DFT (r2SCAN) gives CaLa3P2Te2 in #166 a computed band gap of 0.00 eV. DFT (r2SCAN) gives PrNi4Sn2 in I4/mcm an orientationally averaged coefficient of linear thermal expansion αL at 300 K from fully quasiharmonic r²SCAN calculations of 13.5 ppm/°C and a degree of cancellation of the positive thermal expansivity contribution by negative-γ phonon modes at T = 300 K (r2SCAN meta-GGA) of 1 %. r²SCAN+rVV10 gives CaMnSn in #129 a DOS effective mass of electrons mde of 1.29 m0, a smallest principal value of the conduction-band effective mass tensor of 0.56 m0, an effective electron mass mn* in the direction of largest mass of 0.87 m0, a splitting between the lowest and next conduction bands at the conduction band minimum of 0.13 eV, a DOS effective mass md* for holes of 1.55 m0 and an effective hole mass mh* along the direction of smallest mass of 0.31 m0. r²SCAN+D4 gives Li2BiCuI6 in #146 an E_form of -0.77 eV per atom. a calculation of effective masses (r²SCAN on HSE06+D3's structure, without spin-orbit coupling) predicts that bismuth sulfobromide (BiSBr) in #62 has an effective hole mass mh* along the direction of smallest mass of 0.67 m0, an effective hole mass mh* along the direction of largest mass of 1.89 m0, a vertical energy spacing from the valence band edge to the next band below of 0.37 eV, a minimum CB to CB+1 separation ΔE_min around the CBM of 0.00 eV and a minimum energy spacing between the highest and second-highest valence bands near the band edge of 0.03 eV. DFT (r2SCAN) predicts that LiNi3Sn2 in P6/mmm has a ρph(300 K) along the most conductive axis of 5.43 uOhm cm, a resistivity anisotropy ρ_max/ρ_min of 5.11, a r2SCAN electron-phonon resistivity at 77 K in the Ziman approximation of 1.93 uOhm cm, a phonon-limited temperature coefficient of resistivity α (r2SCAN, 300 K) of 0.36 % per K, an electron transport lifetime τtr at 300 K (Drude model, r2SCAN) of 22.4 fs and a Drude plasma frequency calculated with r2SCAN of 4.32 eV. hybrid DFT (HSE06) predicts that Ba2CdWO6 in P-3m1 has a net spin moment of 0.00 μB per atom. optB86b-vdW gives hafnium diselenide (HfSe2) in #166 an E_form of -1.33 eV per atom. r²SCAN+rVV10 predicts that CaZnAsF in #129 (temperature: 300) has a κL along the highest-κ direction at 300 K (r2SCAN, BTE) of 4.85 W/(m·K), a vdW-corrected r2SCAN phonon thermal conductivity κph in the direction of poorest heat conduction at 300 K of 2.84 W/(m·K), a lattice thermal conductivity anisotropy κ_max/κ_min at 300 K (dispersion-corrected r2SCAN) of 1.7, an average lattice thermal conductivity κL at 300 K without isotope scattering (Boltzmann transport equation, r2SCAN) of 4.22 W/(m·K), a mean relative phonon linewidth at 300 K (dispersion-corrected r2SCAN) of 2.1 % and a ratio of coherence conductivity κc to total lattice thermal conductivity κL at 300 K (BTE with the r2SCAN functional) of 5 %. r²SCAN+rVV10 gives CaGaSi in P-6m2 an E_form of -0.54 eV per atom. DFT (r2SCAN) gives ScClF2 in #123 an E_form of -3.62 eV per atom. DFT (PBEsol) predicts that Li2PtSb in #216 (wavelength: 633, thickness: 10) has a minimum plasma energy over polarizations of 6.11 eV, a second-highest principal plasma energy divided by the highest of 1, a transparency bandwidth above the lowest plasmon energy of 0.00 eV, an optical reflectivity at a wavelength of 633 nm of 25 %, a plasmonic FOM (−Re ε/Im ε) at 633 nm of 0.16 and a color coordinate L* of 51.